Computed values

Task: estimate the ωB97M-V/C-PCM//B3LYP-D4 result for silicon–oxygen bond rupture by F⁻ in water for the SiF₃–OZr(OH)₃ cluster representing zirconium silicate (associative attack at 1 molar etchant, with 3 more water molecules included explicitly) (remark: this method missed its lab check; the metal has fewer neighbors than in many solids, so may react far more easily than its film; the metal may hold too few waters; forms with a further bridge, which can be much lower, were left out).
Answer: Gibbs energy barrier at 25 °C (largest rise from the reactants or any minimum reached first) 41.9 kJ/mol and log10 of the Eyring rate per bond in s⁻¹ (25 °C, 1 mol/L of etchant) 5.4

Task: estimate the ωB97M-V/SMD//B3LYP-D4 result for Zr-O bond breaking by Cl⁻(aq) in ZrO₂ modeled as a Zr(OH)₃-OZr(OH)₃ cluster (3 additional explicit waters, etchant concentration 1 mol/L, via initial coordination of the entering group to the metal) (remark: this method missed its lab check; includes the metal's uptake of water; the metal may hold too few waters; forms with a further bridge, which can be much lower, were left out).
Answer: Gibbs energy of the first transition state relative to the separated reactants (Zr-Cl forms, 25 °C) -50.8 kJ/mol

Task: estimate the RPBE//r2SCAN+rVV10 result for the reaction Zr(NMe3)* + 4 F* → ZrF4(NMe3)(g) at the added Zr atom (originally bonded to 6 F) on β-ZrF₄(100) with one added ZrF₄ unit (1.54 nm^2 surface supercell) (remark: not checked against measurements).
Answer: desorption energy of the etch product -0.23 eV

Task: estimate the r2SCAN+rVV10 result for the band of the scissor of NH2 bonded to Al and Hf (one mode per cell) at the reacting site after the step N-H* + Hf(NMe2)4 → N-Hf(NMe2)3* + HNMe2 on AlN(10-10), with one NH2 on each top Al and one H on each top N (0.9 nm² cell) (remark: not checked against measurements; noisy force constants; the product may have lower forms).
Answer: infrared intensity (per cell, field normal to the surface) 1.9 km/mol

Task: estimate the HSE06 on r2SCAN geometries result for an H atom (neighbours Ga at 1.55 Å (which has 3 O); nearest O at 2.43 and 2.52 Å) at an O vacancy holding one H (charge -1; as H on metal; the missing O was bonded to 2 In and 1 Ga; nearest metals In at 1.9 Å, In at 1.9 Å, Ga at 1.9 Å, In at 3.3 Å and Ga at 3.5 Å) in amorphous oxide of In and Ga in the atomic ratio 1:2 (remark: such values missed their lab check, which had only other elements; a learned potential made the glass; metals trap two of the electrons, and in HSE06 such forms are almost never as stable as charge +1).
Answer: quadrupole coupling C_Q of ²H 0.078 MHz and field-gradient asymmetry η 0.04

Q: What does LAK on r2SCAN geometries give for an In atom (bonded to 5 O at 2.08 to 2.23 Å) in InGaZnO₄ (amorphous, quench rate = 3 K/ps) (quenched structure 6, no defects) (remark: such values missed their lab check, which had only other elements; a learned potential made the glass)?
A: The quadrupole coupling C_Q of ¹¹⁵In is -245 MHz.

Task: estimate the r2SCAN+rVV10 + harmonic transition-state theory on rescaled rev-vdW-DF2 geometries and vibrations result for inward diffusion of H at the Cu(100) surface (the most weakly bound atom of an adsorbed layer of 15.4 H atoms/nm² (9 per cell), with the others left on the surface, from its most stable site on the surface to that up to 2.15 Å deep, no tunneling) (remark: not checked against measurements; a lower minimum on the outer side makes the barrier from there higher; rough, as the saddle is mainly a motion of other atoms; the saddle leads to a state with another adatom moved).
Answer: log10 of the rate constant in s⁻¹ (200 °C) 8.3, log10 of the rate constant in s⁻¹ (300 °C) 9.1 and log10 of the rate constant in s⁻¹ (400 °C) 9.7

Task: estimate the r2SCAN with semicore states result for an O atom (bonded to 3 In at 2.06 to 2.22 Å) in amorphous oxide of In and Zn in the atomic ratio 5:1 (quenched structure 7, no defects) (remark: such values missed their lab check; a learned potential made the glass).
Answer: quadrupole coupling C_Q of ¹⁷O 4.38 MHz

Q: What does optB88-vdW//rev-vdW-DF2 give for the reaction Sc(MeCp)3* → Sc(cyclo[C(CH2)CHCHCHCH])(MeCp)2* + H* on Al/Sc-terminated Al3Sc(111) precovered with 6.9 CH3 per nm² (cell cross-section 2.03 nm^2) (remark: the same calculation in rev-vdW-DF2 missed its lab check on clean surfaces' barriers; the surface itself rearranges; the layer rearranges into a higher form than its reference, and a lower one may exist; it binds differently on the clean surface)?
A: The energy of the transition state less that on the clean surface, both relative to the gas is 1.03 eV.

Q: What does PBEsol ΔSCF on r2SCAN+rVV10 geometries give for a C atom (bonded to 2 H, O and C) of intact adsorbed EtOH on hydroxylated m-HfO₂(-111) with 2.3 terminal OH, 2.3 bridging OH and 2.3 H₂O per nm² (coverage = 0.76/nm2) (remark: not checked against measurements)?
A: The core-level C 1s binding-energy shift (relative to C bonded to 2 H, O and C in gaseous EtOH) is -0.48 eV.

Q: What does PBEsol on rescaled r2SCAN geometries give for a Bᵢ center in cubic V [Im-3m, no. 229] (lowest-energy site, B coordinated by 6 V, B from B₂H₆ with H₂ released) (remark: the same calculation in r2SCAN missed its lab check on heats of solution; run without spin, though r2SCAN would give the crystal moments)?
A: The solution energy (without zero-point energy) is 0.25 eV and the solution energy (with zero-point energy from r2SCAN) is -0.07 eV.

Q: What does rev-vdW-DF2//r2SCAN+rVV10 give for the reaction Si3H8(g) + H* → SiH3* + Si2H6(g) (exchange with a surface group; the two bonds swap partners) at a surface Sn atom next to Ge on hydrogen-passivated germanium (001) surface with 2×1 periodicity (periodic surface cell, 2.56 nm²) (remark: not checked against measurements)?
A: The adsorption energy before reaction (negative if bound) is -0.40 eV, the reaction energy (from the separated reactants to the separated products) is -0.43 eV, the reaction energy (from the separated reactants to the adsorbed products, before desorption) is -0.70 eV and the desorption energy of the gaseous product is 0.27 eV.

Task: estimate the optB88-vdW//rev-vdW-DF2 result for the reaction 7 Al(CH3CH(CH2)CH3)3(g) + ZrBr4(g) → ZrAl3(s) + 4 Al(CH3CH(CH2)CH3)2Br(g) + 13 CH3C(CH2)CH3(g) + 13/2 H2(g) (remark: this method missed its lab check, putting depositions too far uphill).
Answer: electronic reaction energy 8.39 eV, reaction free energy with each gas at 1 bar (200 °C) -4.45 eV, reaction free energy with each gas at 1 bar (300 °C) -6.74 eV and reaction free energy with each gas at 1 bar (400 °C) -9.04 eV

Task: estimate the DD-RSH-CAM result for a Nᵢ center in cubic ordered Ga₀.₂₅Al₀.₇₅P [P-43m, no. 215] (ordered phase of the alloy).
Answer: distance from the N atom to its nearest neighbour, P (charge +2) 1.64 Å, distance from the N atom to its nearest neighbour, P (charge +1) 1.60 Å, distance from the N atom to its nearest neighbour, P (charge 0) 1.65 Å and distance from the N atom to its nearest neighbour, P (charge -1) 1.70 Å

Q: What does TASK on r2SCAN geometries give for Pmc21 MgZnO₂ doped with 2.6×10^21 cm^-3 Sb on Mg sites (12.5% substitution) (ordered alloy, neutral dopants (periodic supercell), pristine r2SCAN lattice, site symmetry C_s, spin-orbit coupling excluded) (remark: not checked against measurements; the host is distorted throughout the cell; another form is close in energy, and other methods may prefer it)?
A: The mean energy of the minority-spin Sb p level in the conduction band (above the valence band edge) is 5.25 eV, the bottom of the minority-spin Sb p level in the conduction band (above the valence band edge) is 4.37 eV, the top of the minority-spin Sb p level in the conduction band (above the valence band edge) is 7.13 eV, the filling of the minority-spin Sb p level in the conduction band is 0.0 % and the share on Sb of the minority-spin Sb p level in the conduction band is 42 %.

Task: estimate the DFT-r2SCAN result for ZrO₂:La,W (12.5 and 6.25 cat%, respectively) in the monoclinic P21/c phase (σ = 0, single SQS configuration, Zr₂₆La₄W₂O₆₄) (remark: not checked against measurements; the monoclinic phase is strongly distorted).
Answer: energy relative to the polar Pca21 phase -43.7 meV per formula unit

Task: estimate the PBEsol ΔSCF on r2SCAN+rVV10 geometries result for a surface Pt atom (bonded to 9 Pt, and to N of the adsorbate; 0.1 Å above the adsorbate-free surface's top heavy atom) beside intact adsorbed NH3 on clean Pt(111) (coverage = 0.94/nm2).
Answer: core-level Pt 4f7/2 binding energy (from the Fermi level, calibrated to one measured line) 71.36 eV and core-level Pt 4f7/2 binding-energy shift (relative to the substrate's own line) 0.30 eV

Q: What does ωB97M-V/SMD//B3LYP-D4 give for the aqueous oxidation of the Ge-Ge bond of GeH2(OH)-GeH3 (a cluster model of germanium) by H2O2 with HF (3 further explicit waters, etchant at 1 mol/L, its parts already together, multistep oxidation) (remark: this method missed its lab check; probably too high, as this functional overestimates saddles with a long O-O bond)?
A: The electronic energy of the second transition state relative to the separated reactants (Ge-F forms, Ge-O forms, Ge-Ge breaks, O-O breaks and H transfer) is 86.2 kJ/mol.

Task: estimate the DFT-r2SCAN result for an excess chlorine atom in a-W₆₄B₂₀N₁₆ (in one cell, at the highest saddle of the easiest endless path, with nearby atoms W 2.22, W 2.27, W 2.31, W 2.44, N 2.53, N 2.55, W 2.57 Å away) (remark: a learned potential made the glass).
Answer: Bader charge of Cl -0.87 e, rough partial volume of Cl 18.8 Å³ and largest displacement of a host atom (one of W) 0.93 Å

Task: estimate the r2SCAN on HSE06 geometries result for Ge_Y-N_O in C-type Y₂O₃ (charge -1, spin 1/2, on the Y site with 6 O at a mean 2.28 Å, about C1 symmetry, nucleus: O with 3 Y at 2.19 to 2.20 Å, 2.9 Å from the atom with the most spin) (remark: this charge is never the stable one; in a test radical the isotropic part was over 25% off the all-electron value).
Answer: isotropic ¹⁷O hyperfine coupling a -25.2 MHz and axial ¹⁷O hyperfine coupling b (A∥ = a + 2b) -5.25 MHz

Q: What does harmonic transition-state theory on rev-vdW-DF2 give for the reaction HfH(cyclo[CCHCHCHCH])(NH)* → HfH(NH)* + cyclo[CCHCHCHCH]* on Hf/N-terminated HfN(100) (remark: this method missed its lab check on barriers; a much lower path may exist)?
A: The log10 of the forward rate constant in s⁻¹ (200 °C) is -10.1, the log10 of the forward rate constant in s⁻¹ (300 °C) is -6.0, the log10 of the forward rate constant in s⁻¹ (400 °C) is -3.2 and the log10 of the backward rate constant in s⁻¹ (300 °C, per site at unit coverages) is 6.9.

Q: What does DD-PBE0 on HSE06 geometries give for Fe_Ga-O_N in alpha-GaN (charge +1, spin 5/2, about Cs symmetry, nucleus: Ga with 4 N at 1.94 to 1.96 Å, 3.17 Å from the atom with the most spin, mean of 2 alike)?
A: The quadrupole coupling eQVzz/h of ⁶⁹Ga is 6.06 MHz and the net spin on the atom (in its Voronoi cell) is 0.010 electrons.

Task: estimate the r2SCAN+rVV10 on r2SCAN geometries result for brittle cleavage parallel to the (100) crystallographic plane of cubic CdTe [F-43m, no. 216] (cleaved between atomic layers 1.64 Å apart, one surface Te-terminated and the other Cd-terminated) (remark: not checked against measurements; may depend on the slab's thickness).
Answer: rigid work of separation (both faces together, unrelaxed) 2.48 J/m²

Task: estimate the transition-state theory on r2SCAN+rVV10 result for the reaction O-H* + Ti(NMe2)4 → O-Ti(NMe2)3* + HNMe2 (first ligand exchange) on hydroxylated MgO(111), with 13.1 bridging OH per nm² (0.91 nm² cell) (remark: this method missed its lab check on barriers; a higher saddle may lie on the way; crowded by its periodic images).
Answer: log10 of the rate constant of crossing the barrier in s⁻¹ (from the adsorbed state, 100 °C) 2.8, log10 of the rate constant of crossing the barrier in s⁻¹ (from the adsorbed state, 200 °C) 4.9, log10 of the rate constant of crossing the barrier in s⁻¹ (from the adsorbed state, 300 °C) 6.3 and log10 of the rate constant of crossing the barrier in s⁻¹ (from the adsorbed state, 400 °C) 7.3